First-principles data

At the optB88-vdW on rev-vdW-DF2 geometries level, an ordered monolayer of the carboxylic acid C13H10O2 (R-COOH → RCOO* + H*, R = biphenyl-4-yl, H* on a surface anion) on adsorbate-free rutile-type TiO2(110) (coverage 3.49 molecules nm⁻², 2 per surface cell) (remark: this kind of calculation missed its lab check; sensitive to the slab's thickness; such changes were mostly too negative) shows a work function change upon coating (vacuum level shift, no band bending) of -1.74 eV.
According to optB88-vdW on rev-vdW-DF2 geometries, an ordered monolayer of the phosphonic acid C10H6F17O3P (R-PO(OH)2 → RPO3H* + H*, R = 1H,1H,2H,2H-perfluorodecyl, H* on a surface anion) on unpassivated (10-10) face of wurtzite ZnO (coverage 2.39 molecules nm⁻², 2 per surface cell) (remark: this kind of calculation missed its lab check; such changes were mostly too negative) has a work function change upon coating (vacuum level shift, no band bending) of 0.20 eV.
According to BEEF-vdW on rev-vdW-DF2 geometries, an ordered monolayer of the carboxylic acid C3H6O2 (R-COOH → RCOO* + ½ H2, R = ethyl) on clean RuAl(110) (coverage 3.99 molecules nm⁻², 1 per surface cell) (remark: this kind of calculation missed its lab check; r2SCAN+rVV10's magnetism here may be an artefact; such changes were mostly too negative) has a change in work function after coating (Δφ) of -1.02 eV.
According to optB88-vdW on rev-vdW-DF2 geometries, an ordered monolayer of the aminosilane C15H33NSi (O-H* + R-SiMe2(NMe2) → O-SiMe2R* + HNMe2, R = undec-10-enyl) on (0001)-oriented α-Al2O3 with a hydroxylated surface (15.3 bridging OH sites/nm²) (coverage 2.56 molecules nm⁻², 2 per surface cell) (remark: this kind of calculation missed its lab check; such changes were mostly too negative) has a work function change upon coating (vacuum level shift, no band bending) of 0.42 eV.
At the r2SCAN+rVV10 on rev-vdW-DF2 geometries level, an ordered monolayer of the amine C10H6F17N (R-NH2 → RNH2*, R = 1H,1H,2H,2H-perfluorodecyl) on pristine (001) facet of monoclinic-phase ZrO2 (coverage 3.73 molecules nm⁻², 1 per surface cell) (remark: this kind of calculation missed its lab check; such changes were mostly too negative; the surface may rebuild to a lower form) shows a work function change upon coating (vacuum level shift, no band bending) of -1.41 eV.
At the r2SCAN+rVV10 on rev-vdW-DF2 geometries level, an ordered monolayer of the amine C10H6F17N (R-NH2 → RNH2*, R = 1H,1H,2H,2H-perfluorodecyl) on bare Re(0001) surface (coverage 3.05 molecules nm⁻², 1 per surface cell) (remark: this kind of calculation missed its lab check; such changes were mostly too negative) shows a change in work function after coating (Δφ) of -1.86 eV.
At the rev-vdW-DF2 level, an ordered monolayer of the phosphonic acid C12H27O3P (R-PO(OH)2 → RPO3H* + ½ H2, R = dodecyl) on bare Ti(0001) surface (coverage 3.85 molecules nm⁻², 2 per surface cell) (remark: this kind of calculation missed its lab check; r2SCAN+rVV10's magnetism here may be an artefact; such changes were mostly too negative; a packing that reacted further is lower, so the layer may not last; without spin, though the layer may be magnetic) shows a change in work function after coating (Δφ) of -2.06 eV.
According to optB88-vdW on rev-vdW-DF2 geometries, an ordered monolayer of the alcohol C18H38O (R-OH → RO* + ½ H2, R = octadecyl) on bare Co(0001) surface (coverage 4.76 molecules nm⁻², 1 per surface cell) (remark: this kind of calculation missed its lab check; such changes were mostly too negative; noisy by about 0.05 eV) has a change in work function after coating (Δφ) of -2.06 eV.
At the optB88-vdW on rev-vdW-DF2 geometries level, an ordered monolayer of the sulfonic acid C8H18O3S (R-SO3H → RSO3* + ½ H2, R = octyl) on bare Ag(111) surface (coverage 4.63 molecules nm⁻², 1 per surface cell) (remark: this kind of calculation missed its lab check; such changes were mostly too negative; noisy by about 0.05 eV) shows a change in work function after coating (Δφ) of -1.08 eV.
At the optB88-vdW on rev-vdW-DF2 geometries level, an ordered monolayer of the carboxylic acid C12H22O2 (R-COOH → RCOO* + ½ H2, R = undec-10-enyl) on bare Ir(111) surface (coverage 5.24 molecules nm⁻², 1 per surface cell) (remark: this kind of calculation missed its lab check; such changes were mostly too negative; noisy by about 0.05 eV) shows a change in work function after coating (Δφ) of -1.84 eV.
According to rev-vdW-DF2, an ordered monolayer of the carboxylic acid C8H8O2 (R-COOH → RCOO* + ½ H2, R = benzyl) on bare NiAl(110) (4.33 molecules per nm², 2 per cell) (remark: this kind of calculation missed its lab check; such changes were mostly too negative) has a change in work function after coating (Δφ) of -1.62 eV.
According to optB88-vdW on rev-vdW-DF2 geometries, an ordered monolayer of the thiol C12H26S (R-SH → RS* + ½ H2, R = dodecyl) on clean ZrN(100) (coverage 3.18 molecules nm⁻², 1 per surface cell) (remark: this kind of calculation missed its lab check; such changes were mostly too negative; noisy by about 0.05 eV) has a change in work function after coating (Δφ) of 0.87 eV.
According to r2SCAN+rVV10 on rev-vdW-DF2 geometries, an ordered monolayer of the phosphonic acid C6H7O3P (R-PO(OH)2 → RPO3H* + ½ H2, R = phenyl) on clean Ta-terminated θ-TaN(0001) (coverage 3.84 molecules nm⁻², 2 per surface cell) (remark: this kind of calculation missed its lab check; such changes were mostly too negative; not every molecule is bonded to the surface; a ring has leant over, and binds through its carbons; a proton has passed between the heads, so the equation gives their average form) has a change in work function after coating (Δφ) of -0.38 eV.
According to optB88-vdW on rev-vdW-DF2 geometries, an ordered monolayer of the thiol C18H38S (R-SH → RS* + H*, R = octadecyl, H* on a surface anion) on adsorbate-free rutile-type GeO2(110) (coverage 3.74 molecules nm⁻², 2 per surface cell) (remark: this kind of calculation missed its lab check; sensitive to the slab's thickness; such changes were mostly too negative) has a work function change upon coating (vacuum level shift, no band bending) of -1.84 eV.
According to BEEF-vdW on rev-vdW-DF2 geometries, an ordered monolayer of the phosphonic acid C18H39O3P (R-PO(OH)2 → RPO3* + H2, R = octadecyl) on bare Ta(110) surface (coverage 3.72 molecules nm⁻², 2 per surface cell) (remark: this kind of calculation missed its lab check; such changes were mostly too negative) has a change in work function after coating (Δφ) of -2.58 eV.
At the optB88-vdW on rev-vdW-DF2 geometries level, an ordered monolayer of the sulfonic acid C18H38O3S (R-SO3H → RSO3* + ½ H2, R = octadecyl) on bare Rh(111) surface (coverage 4.6 molecules nm⁻², 2 per surface cell) (remark: this kind of calculation missed its lab check; such changes were mostly too negative; noisy by about 0.05 eV) shows a change in work function after coating (Δφ) of -1.34 eV.